We ran hybrid DFT (HSE06) on AlCW2 [No. 194] (+1.12% shear strain between [11-20] and [0001]) and found that its density of states within about 0.2 eV of the Fermi level is 0.410 states/eV per atom, its energy relative to the unstrained cell is 0.769 meV/atom and its shear stress is 1.651 GPa.
We ran DFT (LDA) on ZrSnSe2Te2 [P-3m1] (+3% biaxial strain in the (0001) plane) and found that its density of states within about 0.2 eV of the Fermi level is 0.296 states/eV per atom.
When Lu2Ni2Zn [No. 71] (-4.5% uniaxial strain along [100], other dimensions held) is calculated with DFT (r2SCAN), the density of states within about 0.2 eV of the Fermi level is 0.609 states/eV per atom, the energy relative to the unstrained cell is 20.43 meV/atom and the uniaxial stress, positive in tension is -8.685 GPa.
When CrSi2 [No. 123] is calculated with MVS (remark: not the ground state), the density of states within about 0.2 eV of the Fermi level is 0.268 states/eV per atom, the mean Fermi velocity is 4.950 10⁵ m/s, the spin polarisation near the Fermi level is -62.88 % and the largest spin moment on one atom is 1.969 μB.